Simulation summary

Within r2SCAN+rVV10, K2TcF6 (P-3m1) is found to have a calculated band gap of 2.79 eV.

BaCd2P2 (I41/amd) was studied in GGA-PBE, where its cell volume per atom equals 30.8 Å^3/atom.

manganese orthostannate (Imma, orthorhombic) was studied in r2SCAN+U, where its heat of formation equals -1.99 eV/atom.

TaAgK2Se4 (Fddd, orthorhombic) was studied in r2SCAN+rVV10, where its calculated band gap equals 1.82 eV.

BeNaAs (P4/nmm, tetragonal) was studied in r²SCAN, where its calculated minimum vertical gap between the valence and conduction bands equals 1.84 eV.

uranyl dibromide (C2/m, monoclinic) was studied in r2SCAN+U, where its total magnetic moment per atom equals 0.00 μB per atom.

Within r2SCAN+rVV10, Zn5ClO31N9 (P1, triclinic) is found to have a shear modulus G of 14 GPa and a Young's modulus of elasticity of 36 GPa.

Within r²SCAN, CeNBr (P4/nmm) is found to have a cell volume per atom of 21.9 Å^3/atom.